First-principles data

| Crystal | Symmetry | Case | Functional | Remark | Site-exchange energy for two neighboring atoms [eV] |
|---|---|---|---|---|---|
| cubic LaB$_6$ | Pm$\bar{3}$m | B–La exchange defect, charge: 0 | r²SCAN | ends as another defect, in which an exchanged atom lies far from the site that it was given | 13.92 |
| monoclinic Ba$_2$TaN$_3$ | C2/c | Ba–Ta exchange defect, charge: 0 | r²SCAN | - | 4.40 |
| tetragonal NaCuTe | P4/nmm | Cu–Na exchange defect, charge: 0 | r²SCAN | ends as another defect, in which an exchanged atom lies far from the site that it was given | 1.08 |
| hexagonal Sr$_4$Zn$_3$F$_{14}$ | P$\bar{6}$2m | Sr–Zn exchange defect, charge: 0 | r²SCAN | Another defect let the crystal relax to a form that is 2 meV per atom lower, so the crystal is unstable at 0 K, and these numbers are for the undistorted form | 1.91 |
| rhombohedral ScFe$_6$Ge$_4$ | R$\bar{3}$m | Fe–Ge exchange defect, charge: 0 | r²SCAN | - | 2.04 |
| arsenopyrite-type RhP$_2$ | - | P–Rh exchange defect, charge: 0 | r²SCAN | - | 3.92 |
| orthorhombic La$_2$PdZn$_3$ | Pmm2 | Pd–Zn exchange defect, charge: 0 | r²SCAN | - | 0.04 |
| monoclinic BiO$_2$ | C2/c | Bi–O exchange defect, charge: 0 | r²SCAN | ends as another defect, in which an exchanged atom lies far from the site that it was given | 7.65 |
| monoclinic Y$_7$ScO$_{12}$ | C2/c | Sc–Y exchange defect, charge: 0 | r²SCAN | - | 0.03 |
| 1T-VSe$_2$ | - | Se–V exchange defect, charge: 0 | r²SCAN+rVV10 | ends as another defect, in which an exchanged atom lies far from the site that it was given | 3.01 |
| hexagonal Co$_3$Si | P6$_3$/mmc | Co–Si exchange defect, charge: 0 | r²SCAN | - | 0.07 |
| cubic ordered Mg$_{0.25}$Zn$_{0.75}$S | P$\bar{4}$3m | Mg–Zn exchange defect, charge: 0 | r²SCAN | - | -0.04 |
| orthorhombic CdAs | Pbca | As–Cd exchange defect, charge: 0 | r²SCAN | - | 2.25 |
| cubic KSi | P$\bar{4}$3n | K–Si exchange defect, charge: 0 | r²SCAN | ends as another defect, in which an exchanged atom lies far from the site that it was given | 1.97 |
| orthorhombic Cu$_2$Au$_6$Al | Fmmm | Al–Cu exchange defect, charge: 0 | r²SCAN | - | 0.07 |
| tetragonal CuO | P4$_2$/mmc | Cu–O exchange defect, charge: 0 | r²SCAN | ends as another defect, in which an exchanged atom lies far from the site that it was given | 7.19 |
| L12 TiIr$_3$ | Pm$\bar{3}$m | Ir–Ti exchange defect, charge: 0 | r²SCAN | - | 2.39 |
| Ti4Ga5Al | P4/m | Al and Ga on each other's sites, charge: 0 | r²SCAN | - | 0.04 |
| trigonal Mo$_2$C | P$\bar{3}$1m | C–Mo exchange defect, charge: 0 | r²SCAN | ends as another defect, in which an exchanged atom lies far from the site that it was given | 8.87 |
| trigonal Ta$_2$N | P$\bar{3}$1m | N–Ta exchange defect, charge: 0 | r²SCAN | ends as another defect, in which an exchanged atom lies far from the site that it was given | 10.78 |
| cubic CuNiCr$_4$Se$_8$ | F$\bar{4}$3m | Cu–Ni exchange defect, charge: 0 | r²SCAN | - | 0.09 |
| AlB2-type HfB$_2$ | - | B–Hf exchange defect, charge: 0 | r²SCAN | - | 14.59 |
| Heusler Rh$_2$MnSn | - | Mn–Sn exchange defect, charge: 0 | r²SCAN | - | 1.26 |
| β-ZnP$_2$ | - | P–Zn exchange defect, charge: 0 | r²SCAN | - | 2.70 |
| Bi4Si3O12 | I-43d | Bi and Si on each other's sites, charge: 0 | r²SCAN | - | 2.97 |
| rhombohedral Zr$_3$Pt$_4$ | R$\bar{3}$ | Pt–Zr exchange defect, charge: 0 | r²SCAN | - | 2.02 |
| monoclinic Cs$_3$CeHo$_2$Te$_6$ | C2/m | Ce–Ho exchange defect, charge: 0 | r²SCAN+rVV10 | - | 0.01 |
| Al2SbP | I-42d | Al and Sb on each other's sites, charge: 0 | r²SCAN+rVV10 | - | 3.33 |
| orthorhombic MnAl$_6$ | Cmcm | Al–Mn exchange defect, charge: 0 | r²SCAN | - | 1.29 |
| cubic CuAlCr$_4$Te$_8$ | F$\bar{4}$3m | Al–Cu exchange defect, charge: 0 | r²SCAN+rVV10 | - | 0.65 |
| orthorhombic ordered W$_{0.5}$Mo$_{0.5}$S$_2$ | Cmm2 | Mo–W exchange defect, charge: 0 | r²SCAN+rVV10 | - | 0.01 |
| rhombohedral Ti$_8$C$_5$ | R$\bar{3}$m | C–Ti exchange defect, charge: 0 | r²SCAN | ends as another defect, in which an exchanged atom lies far from the site that it was given | 11.40 |